First-principles data

yttrium heptatantalate (YTa$_{7}$O$_{19}$) (P$\bar{6}$c2)
functional: evGW0
theoretical band gap: 5.30 eV

HgCu$_{2}$GeSeS$_{3}$ (Cm), Mo$_{Cu}$ center
functional: r2SCAN, against HSE06's band edges
defect's deepest level, from the nearer band edge: 0.21 eV
peak of the defect's emission: 0.62 eV
defect's classical barrier to capture: 0.83 eV

K2NiF4-type barium orthostannate
functional: r2SCANh
energy of formation: -2.61 eV per atom

Zn$_{4}$Ca$_{3}$Si$_{4}$ (Immm)
functional: DFT (r2SCAN)
volume: 19.4 Å³ per atom

CaB$_{4}$S$_{7}$ (Pmn2$_{1}$)
functional: DFT (r2SCAN)
energy of formation: -0.78 eV per atom

BeZnGe$_{2}$N$_{4}$ (Pc)
functional: derived from HSE06, and from the study of doping limits (r2SCAN, against HSE06's band edges)
span between the two doping limits: 1.84 eV

CuRbTe$_{3}$ (P$\bar{1}$), (010) slab
functional: r2SCAN+rVV10
ionization potential: 4.08 eV

In$_{2}$Zr$_{5}$C$_{3}$ (R$\bar{3}$m)
functional: DFT (r2SCAN)
density: 6.90 g/cm³
energy above competing phases: 0 meV/atom
cohesive energy: 6.48 eV/atom
states at Fermi level: 0.24 per eV per atom